DFT results

1. Na4VO4 in I-4: DFT-LDA calculated band gap 0.00 eV
2. MoMnP2 in P-3m1, #164, constrained to the CrMnP2 lattice: DFT-LDA calculated band gap 0.00 eV